* (0 1 0) HgSn3SbAs surface in P21/m, #11, 6.1 Å thin film: MACE-MPA-0 (machine-learned potential) surface energy 0.28 J/m²
* In6N3PAs2 in P31m, (10-10) surface, 5.8 Å film: r2SCAN surface energy 0.51 J/m²
* (1 1 0) ZrTaIr2 surface in P4/mmm, #123, 4.2 Å thin film: optB88-vdW (remark: doubtful: it includes the strain energy of another functional's geometry) surface energy 2.46 J/m²
* (0 0 1) Pt2AuAg8 surface in C2/m, #12, 18.3 Å thin film: HSE06 (remark: doubtful: it includes the strain energy of another functional's geometry) surface energy 1.28 J/m²